Computed values

Crystal  Case  Theory  Remark  Zn 2p3/2 binding energy (referenced to the vacuum level of the adsorbate-free surface, calibrated to one measured line) [eV]
bare, unpassivated amorphous InGaZnO₄  surface Zn atom (bonded to 3 O, and to Cl of the adsorbate; 1.6 Å below the adsorbate-free surface's top heavy atom) beside intact adsorbed TaCl5, coverage 0.86 per nm²  PBEsol ΔSCF on r²SCAN+rVV10 geometries  its lab check passed, but had no case like this; one small patch, and a learned potential made the glass; partly dissociated, with a bond stretched by over 18%; its calibration, in a metal, may not carry over; a bond of the surface opens  1027.23
hydroxylated wurtzite ZnO(0001) (5.6 bridging OH/nm²)  surface Zn atom (bonded to 4 O; 1.3 Å below the adsorbate-free surface's top heavy atom; one of 2 alike) beside the adsorbed product of the step O-H* + AlCl3 → O-AlCl2* + HCl, coverage 0.92 per nm²  PBEsol ΔSCF on r²SCAN+rVV10 geometries  its lab check passed, but had no case like this; the slab has an unscreened polarization field; the slab's own field lowers the top's lines by roughly 0.2 eV against the substrate's; its calibration, in a metal, may not carry over; the product may have lower forms  1024.43